formula & symmetry & system & method & remark & theoretical energy band gap [eV] \\
\hline
Te2SeSO8 & Cm & +1% uniaxial strain along [010], other dimensions held & GW (G0W0@r2SCAN) & - & 4.5 \\
W$_{4}$AuGeC$_{2}$ & P$\bar{6}$m2, No. 187 & with the lattice vectors of Cr$_{4}$AuGeC$_{2}$ & HISS & - & 0.0 \\
Ti2Ta3Nb3 & Immm & - & PBEsol & - & 0.0 \\
Y$_{3}$NiLiCuAl$_{3}$ & P$\bar{6}$2c, No. 190 & - & HSE06 & - & 0.0 \\
PdNiSn4 & P4/mmm & +2.25% uniaxial strain along [001] & HSE06 & - & 0.0 \\
SrPbCu$_{4}$O$_{6}$ & C2/m, No. 12 & -1.5% uniaxial strain parallel to [100] & r2SCAN & - & 0.0 \\
HfTaNb$_{4}$B$_{8}$ & C2/m, No. 12 & +2.25% biaxial strain parallel to (001) & PBEsol & - & 0.0 \\
SnPt$_{2}$S$_{2}$Se$_{4}$ & P3m1, No. 156 & - & HSE06+D3(BJ) & doubtful & 0.2 \\
ordered PbS$_{0.4}$Se$_{0.2}$Te$_{0.4}$ & I4mm, No. 107 & under 2 GPa pressure & HSEsol & - & 0.6 \\
Sr2CuMn3P4 & P-4m2 & - & WC & - & 0.0 \\
C11b Cr2Al & I4/mmm & +0.5% uniaxial strain along [001] & HSE06 & - & 0.0 \\
CaS2C2O6F6 & R-3 & -2.4% biaxial strain in the (0001) plane & GW (G0W0@HSE06) & - & 10.7 \\
Pt$_{5}$Ni$_{2}$ & I4/mmm, No. 139 & - & HSE06 & - & 0.0 \\
HfTa$_{4}$W$_{5}$ & P4/mmm, No. 123 & shear strain of +3.6% between the [100] and [001] directions & AM05 & - & 0.0 \\
Be2CdSe3 & Cc & on the lattice of Be2ZnSe3 & HSE06 & - & 3.4 \\
ordered Rb$_{1.5}$KLi$_{0.5}$As & R$\bar{3}$m, No. 166 & with the lattice vectors of Rb$_{3}$K$_{2}$LiSb$_{2}$ & DD-RSH-CAM & - & 0.9 \\
GaB$_{4}$AsSb$_{4}$ & Cm, No. 8 & - & HSE06 & - & 0.5 \\
Au$_{4}$Ge & I$\bar{4}$2m, No. 121 & with the lattice vectors of Au$_{4}$Si & v2-sregTM & - & 0.0 \\
MgLuNi$_{2}$P$_{2}$ & P$\bar{3}$m1, No. 164 & with the lattice vectors of MgLaNi$_{2}$P$_{2}$ & PBEsol+DMFT & - & 0.0 \\
Ti$_{8}$Ir & I4/mmm, No. 139 & under 4 GPa pressure & r2SCAN & - & 0.0 \\
Pt4Ge & P-1 & - & PBEsol & - & 0.0 \\
NaTiHfTe$_{4}$ & Cm, No. 8 & - & HSE06 & - & 0.0 \\
Hf$_{2}$RuPdAs$_{2}$ & I$\bar{4}$2d, No. 122 & - & HSE03 & - & 0.8 \\
Na$_{2}$AuGaF$_{6}$ & C2/m, No. 12 & (100)-plane biaxial strain: +1%, cell clamped out of plane & PBEsol & - & 2.7 \\